Computed values

bare Ru(0001) as against amorphous TiO₂ with 4.1 × 10¹⁴ OH/cm², initial uptake of bis(ethylcyclopentadienyl)ruthenium after the inhibitor (dimethylamino)trimethylsilane (100 Pa; a full layer wherever it stays), precursor at 10 Pa
functional: transition-state theory on optB88-vdW//r2SCAN+rVV10 (no better than guessing on published processes)
remark: r2SCAN+rVV10 missed its lab check on sticking probabilities; first steps on ideal surfaces, not a film's selectivity; one patch of a glass that a learned potential made; this approach missed its lab check on selectivity; uptake on Ru(0001) is rough; uptake on TiO2 is rough
log10 of the uptake rate on Ru(0001) over that on TiO2 (150 °C): 39.1
log10 of the uptake rate on Ru(0001) over that on TiO2 (250 °C): 31.6
log10 of the uptake rate on Ru(0001) over that on TiO2 (350 °C): 26.6